Calculated properties

When Al2 Nb1 Ni1 (Fm-3m) is calculated with MACE-MPA-0 (machine-learned potential), the lowest ω_opt(Γ) (< 0 if imaginary) is 122.4 1/cm.

We ran PET-OMat-S+D3(BJ) (machine-learned potential) on bismoclite (BiOCl) (P = 8 GPa) and found that its lowest ω_opt(Γ) (< 0 if imaginary) is 84.10 1/cm.

We ran PBE on Mo1 O6 Sr2 Zn1 (Fm-3m) (P = 7.5 GPa) and found that its lowest ω_opt(Γ) (< 0 if imaginary) is -151.9 1/cm.

When Al1 Bi1 S3 (R3c) (P = 1 GPa) is calculated with PBEsol, the lowest ω_opt(Γ) (< 0 if imaginary) is 64.11 1/cm and the ε∞ (isotropic average) is 10.86.

When Cs2LiGaI6 (P4/mmm) is calculated with MACE-MPA-0 (machine-learned potential), the lowest ω_opt(Γ) (< 0 if imaginary) is -95.65 1/cm.

We ran PBEsol on MgZnO2 (P4/mmm) (+3% uniaxial strain along [110]) and found that its lowest ω_opt(Γ) (< 0 if imaginary) is 145.1 1/cm and its ε∞ (isotropic average) is 4.304.

When HfPt2Te6 (C2/m) is calculated with PBE+D3(BJ), the lowest ω_opt(Γ) (< 0 if imaginary) is -43.16 1/cm.

We ran MACE-MPA-0 (machine-learned potential) on P1 Sb1 Sn1 Zn1 (Pmm2) and found that its lowest ω_opt(Γ) (< 0 if imaginary) is 58.03 1/cm.

We ran PBEsol on Sc2Pd3Al3 (P-4m2) and found that its lowest ω_opt(Γ) (< 0 if imaginary) is 56.52 1/cm.

When Mo1 Ti1 (Cmmm) is calculated with PET-MAD-S 1.6 (machine-learned potential), the lowest ω_opt(Γ) (< 0 if imaginary) is 169.6 1/cm.

When B1 N3 Sc2 (Immm) is calculated with PET-OMat-S (machine-learned potential), the lowest ω_opt(Γ) (< 0 if imaginary) is -576.9 1/cm.

When Li2 Mg1 O8 P2 Sr1 (P-3) is calculated with SevenNet-0 (machine-learned potential), the lowest ω_opt(Γ) (< 0 if imaginary) is 76.76 1/cm.

When In1 N2 Sc1 (P4/mmm) (uniaxial strain ∥ [001]: +1%) is calculated with r²SCAN, the lowest ω_opt(Γ) (< 0 if imaginary) is 158.5 1/cm.

When wurtzite ZnSe (biaxial ε∥ = -0.75%, (0001) plane) is calculated with PBEsol, the lowest ω_opt(Γ) (< 0 if imaginary) is 48.59 1/cm.

We ran GFN1-xTB (tight binding) on cubic TiS2 (Fd-3m) (biaxial ε∥ = +2.25%, (001) plane) and found that its lowest ω_opt(Γ) (< 0 if imaginary) is -47.87 1/cm.

When Hf1 Pt1 Si1 (F-43m) is calculated with SevenNet-l3i5 (machine-learned potential), the lowest ω_opt(Γ) (< 0 if imaginary) is 174.0 1/cm.

We ran LDA on Ge1 Si5 (I-4m2) and found that its lowest ω_opt(Γ) (< 0 if imaginary) is 114.1 1/cm.

We ran PBEsol on LaCuOS (P4/nmm) and found that its lowest ω_opt(Γ) (< 0 if imaginary) is 69.64 1/cm, its ε∞ (isotropic average) is 7.700 and its zero-frequency electronic refractive index (directional average) is 2.775.

When C5 Si4 Sn1 (R3m) is calculated with PBEsol, the lowest ω_opt(Γ) (< 0 if imaginary) is 98.14 1/cm.

We ran MACE-MPA-0 (machine-learned potential) on Mg2 S3 Se1 Sn2 (Pm) and found that its lowest ω_opt(Γ) (< 0 if imaginary) is 43.90 1/cm.

We ran PET-OMAD-S (machine-learned potential) on Cd1 Pb1 S1 Te1 (Pmmn) and found that its lowest ω_opt(Γ) (< 0 if imaginary) is 34.29 1/cm.

We ran Tersoff (force field) on Ge1 Si2 (I-4m2) (biaxial ε∥ = -1%, (001) plane) and found that its lowest ω_opt(Γ) (< 0 if imaginary) is 151.0 1/cm.

We ran SevenNet-0 (machine-learned potential) on Ge1 Hf1 O8 Si1 Sn1 (Imm2) and found that its lowest ω_opt(Γ) (< 0 if imaginary) is 67.30 1/cm.

We ran SevenNet-0 (machine-learned potential) on Al2 N4 Sc1 Y1 (P2/m) (biaxial ε∥ = -1%, (001) plane) and found that its lowest ω_opt(Γ) (< 0 if imaginary) is 109.4 1/cm.

We ran r²SCAN on Ca1 O6 Sb2 (P-31m) (at the lattice parameters of PbSb2O6) and found that its lowest ω_opt(Γ) (< 0 if imaginary) is 123.0 1/cm, its ε∞ (isotropic average) is 3.283, its zero-frequency electronic refractive index (directional average) is 1.812 and its ne − no is -0.189.

We ran LDA on GaAlNP (P3m1) and found that its lowest ω_opt(Γ) (< 0 if imaginary) is 75.48 1/cm.

We ran PBEsol on Cd4 K1 P3 (R-3m) (biaxial ε∥ = -1.5%, (0001) plane) and found that its lowest ω_opt(Γ) (< 0 if imaginary) is 43.04 1/cm.

When a two-dimensional structure of Mo1 Te2 (-0.5% equibiaxial in-plane strain) is calculated with LDA, the lowest ω_opt(Γ) (< 0 if imaginary) is 120.2 1/cm.

We ran PET-OMat-S (machine-learned potential) on SrCaO2 (Pnma) and found that its lowest ω_opt(Γ) (< 0 if imaginary) is -37.37 1/cm.

When Ge1 Si2 Sn1 (Pm) (biaxial ε∥ = +1.5%, (010) plane) is calculated with PET-MAD-S 1.6 (machine-learned potential), the lowest ω_opt(Γ) (< 0 if imaginary) is 48.96 1/cm.

We ran PBE on Ag1 In1 (P4/mmm) (biaxial ε∥ = +3.6%, (001) plane) and found that its lowest ω_opt(Γ) (< 0 if imaginary) is 78.54 1/cm.

We ran SevenNet-0 (machine-learned potential) on Ag1 Li1 O1 (F-43m) and found that its lowest ω_opt(Γ) (< 0 if imaginary) is 123.2 1/cm.